First-principles data

compound	case	method	remark	result
the reaction W(CH3)6* → W(CH2)(CH3)5* + H* on Si-terminated tetragonal WSi2(112) precovered with 14.5 Si per nm²	1.24 nm² cell	harmonic transition-state theory on r²SCAN+rVV10//rev-vdW-DF2	the same calculation in rev-vdW-DF2 missed its lab check on clean surfaces' barriers; an adsorbed state may be short-lived; the search may have missed a lower arrangement of the layer; a lower path, on which other bonds change too, may exist; the barrier may be too low, as DFT didn't follow the whole path; may be too fast, as any rise to the separated fragments isn't counted	log₁₀ of the forward rate constant k_f (s⁻¹) at 200 °C -5.6; log₁₀ of the forward rate constant k_f (s⁻¹) at 300 °C -2.2; log₁₀ of the forward rate constant k_f (s⁻¹) at 400 °C 0.3
Ge-Ge bond-breaking step in germanium etching by aqueous F⁻ (cluster model GeH2(GeH3)-GeH3)	6 further explicit waters, etchant at 1 mol/L, direct path with no adduct	LC-ωPBE-D3(BJ)/SMD//B3LYP-D4	this method missed its lab check; no saddle was found, so a constrained structure stands in for it; in ωB97M-V/SMD it lies below a neighboring minimum, so is no barrier from that side	ΔG(TS1) vs. separated reactants (Ge-F forms, Ge-Ge breaks, 25 °C) 145.1 kJ/mol
amorphous Si2N2O	reaction Si-O + H2S → Si-SH + H-O of one molecule with one Si-O bond, at one 1.64 Å bond picked as typical, with the attacked Si bonded to 1 O and 3 N, and the leaving O to 2 Si at an angle of 114° to the bond, at the transition state	r²SCAN+rVV10	a learned potential made the glass; the highest of 2 saddles; the attacked bond doesn't fully break	imaginary frequency ω_i of the unstable mode in an otherwise rigid glass 329 1/cm; r(Si_attacked–O_leaving) 1.89 angstrom; Si···S separation of the attacked centre and the guest molecule's S 2.37 angstrom; distance between the S of the molecule and the transferred H 1.82 angstrom; distance between the leaving O and the transferred H 1.08 angstrom
(101)-oriented alpha-cristobalite SiO2 with a silanol number of 4.9 OH/nm2 (all single silanols)	reaction O-Ge(OEt)3* + Se(SiMe3)2 → O-Ge(OEt)2(Se(SiMe3))* + SiMe3(OEt) (ligand swap with a co-reactant; following O-H* + Ge(OEt)4 → O-Ge(OEt)3* + EtOH; the grafted Ge is bonded to one O of the surface), 1.63 nm² cell	r²SCAN+rVV10	-	new Ge-Se bond length in the product 2.30 angstrom